SiHCl3 molecule at 300 °C by B3LYP-D3(BJ) → saddle energy on oxide 0.58 eV, reaction energy on oxide -0.51 eV
Pt3In/Re(0001) at +0.5% strain, 250 °C by RPBE harmonic vibrations → M-CO stretch of atop CO 423 cm⁻¹, C-O stretch of atop CO 2036 cm⁻¹
MoAlB4 in P-3m1 by DFT-r2SCAN → volume 9.1 Å³/atom
TiTc4OsN2 in P-6m2 by DFT-r2SCAN → volume 11.9 Å³/atom
TlPd2Se3 in R-3m by DFT-PBEsol → density 7.86 g/cm³
(110)-oriented AgAuCd2 surface in Fm-3m by DFT-PBE → work function 4.42 eV
defect configuration 04679a of polar orthorhombic HfO2 in charge state −2, formed by introducing 1 lanthanum and 1 zirconium atoms and removing 2 hafnium and 1 oxygen atoms by DFT-r2SCAN → energy from the start -0.46 eV
10^16.48 cm⁻³ Zr-doped MoTe2 from growth at 800 °C and anion share 0.35 by HSE06 defect energies in mass action (remark: in holes, at the solubility limit) → log10 of the doping limit per cm³ 18.49